Simulation summary

Formula & Space group & System & Method & Remark & net spin moment [μ_B/atom] \\
\hline
tetragonal AlSnMn & P4$_{2}$/mmc & - & HSE12s & - & 1.33 \\
rhombohedral WTi$_{6}$O$_{12}$ & R$\bar{3}$ & - & HSEsol & - & 0.32 \\
tetragonal CrV$_{3}$ & P4/mmm & lattice parameters set to Ta$_{3}$Cr values & WC & doubtful & 0.01 \\
tetragonal CoRu$_{5}$ & P4/mmm & - & r2SCAN & - & 0.00 \\
cubic IrFe$_{3}$ & Pm$\bar{3}$n & - & r2SCAN+SOC & - & 2.31 \\
tetragonal Pt$_{8}$Co & I4/mmm & at 10 GPa & HSE06 & - & 0.53 \\
NaMoTl2F6 & Fm-3m & - & r2SCAN & - & 0.30 \\
MgCrF6 & R-3 & - & vdW-DF-cx & - & 0.25 \\
WCu3 & Pm-3m & - & SCAN & - & 0.38 \\
orthorhombic AlCoRu & Cmcm & - & HSE12 & - & 0.95 \\
cubic AlTiIrW & F$\bar{4}$3m & lattice parameters set to NbIrTiAl values & HISS & - & 0.50 \\
hexagonal CuGdO$_{2}$ & P6$_{3}$/mmc & -3% (0001) biaxial strain & TASK & - & 1.75 \\